Calculated properties

Calculations on Cs3SbAsCl9 (P3m1, no. 156) with TPSS yield a hole mass (harmonic mean over directions) of 1.231 m_e.
With DFT (PBE), we obtain for ordered Si0.1Ge0.9 (Imm2, no. 44) a bulk modulus of 62 GPa.
Calculations on ordered Zr0.25Hf0.75N (C2/m, no. 12) with DFT (PBEsol) (remark: without LO-TO splitting) yield a top optical phonon of 532 cm⁻¹.
With DFT (LDA), we obtain for NiCuAl4 (P4/mmm, no. 123) (on the lattice of PtCuAl4) a computed band gap of 0.0 eV.
Calculations on ordered Si0.5Ge0.5 (P63/mmc, no. 194) with GFN1-xTB (tight binding) yield a density of states within about 0.2 eV of the Fermi level of 0.468 states/eV per atom, a mean Fermi velocity of 6.437 10⁵ m/s and an energy relative to the Pm structure of 381.3 meV/atom.
With PBE+D3, we obtain for ordered Ge0.5Si0.5C (P-4m2, no. 115) (-1.5% biaxial strain in the (001) plane) a mean electron mass of 0.29 electron masses.
Calculations on ordered Sc0.75Al0.25N (Cmmm, no. 65) (+1% uniaxial strain along [001]) with DFT (LDA) yield a volume of 10 Å³ per atom.
With HSE06@PBE, we obtain for MgAl2ZrO6 (R32, no. 155) a computed band gap of 5.6 eV.